When the band of the Hf-O stretch of OH bonded to Hf (mixed with the torsion of OH bonded to Hf; one mode per cell) at the reacting site after the step (O)2HfCl2* + H2O → (O)2HfCl(OH)* + HCl (earlier: HfCl4 binds at O-H and loses Cl as HCl, then the grafted group loses Cl as HCl to another O-H) on HfO$_{2}$($\bar{1}$11) (monoclinic, hydroxylated, terminal OH 2.3/nm², bridging OH 2.3/nm²) (in-plane cell area of 1.3 nm²) is calculated with rev-vdW-DF2 (remark: such values missed their lab check in r2SCAN+rVV10; the product may have lower forms), the wave number (harmonic) is 524 cm⁻¹. We ran r2SCAN ΔSCF on r2SCAN+rVV10 geometries on a surface Zr atom (bonded to 6 O; 1.4 Å below the adsorbate-free surface's top heavy atom) beside intact adsorbed acetic acid on monoclinic ZrO$_{2}$($\bar{1}$11) hydroxylated to 4.5 bridged OH groups/nm² (adsorbate coverage of 0.75 per nm²) (remark: its lab check passed, but had no case like this; its calibration, in a metal, may not carry over; at best metastable, as a reacted form is lower; a bond of the surface opens; less sure for a transition metal in a compound) and found that its Zr 3d5/2 core-level binding energy (CLBE, from the surface's pre-adsorption vacuum level, aligned to one measured peak) is 186.40 eV. When Si-Si bond cleavage in Si(OH)$_{3}$-SiH$_{3}$ (a cluster model of silicon) by F⁻ in aqueous solution (explicit solvation by 3 further H2O, 1 mol dm⁻³ etchant, by an associative mechanism) is calculated with DLPNO-CCSD(T)/CBS//B3LYP-D4 plus ωB97M-V/SMD solvation (remark: this method missed its lab check), the relative Gibbs energy of the pre-reactive complex (25 °C, separated reactants as zero) is 16.8 kJ mol⁻¹, the ΔG$_{TS1}$ relative to the sum of the isolated reactants (Si–F bond making, T = 25 °C) is 47.0 kJ mol⁻¹, the relative Gibbs energy of intermediate 1 (adduct, 25 °C, separated reactants = 0) is 30.5 kJ mol⁻¹, the G(TS2) − G(separated reactants) for the Si–Si bond-breaking step at 25 °C is 55.3 kJ mol⁻¹, the Gibbs free energy change at 25 °C from the separated reactants to the second intermediate, with the bond broken and a new group bonded to the central atom is 23.2 kJ mol⁻¹ and the Gibbs free energy of TS3 (H transfer) relative to the separated reactants at 25 °C is 27.4 kJ mol⁻¹. We ran HSE06 on r2SCAN geometries on an In atom (bonded to 6 O; 2.97 Å from the defect) at interstitial H (charge +1; as a hydroxyl; nearest metals Zn at 2.5 Å, In at 2.6 Å, Ga at 3.0 Å, In at 3.0 Å and In at 3.2 Å) in amorphous InGaZnO4 (remark: such values missed their lab check, which had only other elements; a learned potential made the glass; includes a lasting rearrangement of the glass) and found that its ¹¹⁵In C_Q is -169 MHz. When pseudomorphic ruthenium on copper (110) is calculated with r2SCAN+rVV10, the ε$_{∥}$ relative to fcc (110) at the same atomic volume (+ tensile, − compressive) is -5.5 %. We ran rev-vdW-DF2 on atomic silicon on Ni-terminated delta-Ni$_{2}$Si(100) (axes b < a < c) (in-plane cell area 1.05 nm²) (remark: the surface itself rearranges) and found that its surface work function at 19.1 adsorbates/nm² is 4.57 eV and its mean atoms-in-molecules (Bader) net charge per adsorbate at 19.1 per square nanometre is 0.11 e. When Hf$_{0.5}$Zr$_{0.5}$O$_{2}$ in the tetragonal P42/nmc structure with Fe replacing 18.8% of the cations, charge-balanced by vacancies on 4.69% of the O sites (fully relaxed, single Hf$_{13}$Zr$_{13}$Fe$_{6}$O$_{61}$ SQS) is calculated with r2SCAN+rVV10 (remark: the tetragonal cell is distorted, and is tetragonal only on average), the mean Born effective charge on Fe atoms is 3.64 e, the mean Born effective charge on Hf atoms is 5.29 e, the mean Born effective charge on Zr atoms is 5.31 e and the mean Born effective charge on O atoms is -2.62 e. We ran r2SCAN+rVV10 on Y-doped rocksalt AlN with 8.33% of the cation sites substituted (fully relaxed, single Al$_{44}$Y$_{4}$N$_{48}$ SQS) (remark: this method missed its lab check) and found that its ΔE vs. wurtzite (B4) is 336.8 meV per formula unit.